DFT results

| Crystal | Symmetry | Functional | Formation energy referenced to the Pc phases of ZrTiO4 and HfTiO4 [meV/atom] |
|---|---|---|---|
| ordered Hf0.25Zr0.25Ti0.5O2 | P1, no. 1 | GGA-PBEsol | 0.355 |